DFT results

formula	space group	theory	density of states within about 0.4 eV of the Fermi energy [states/eV per atom]	largest on-site spin moment [μB]
Ca2CoPt3	C2/m, #12	TM	0.633	1.647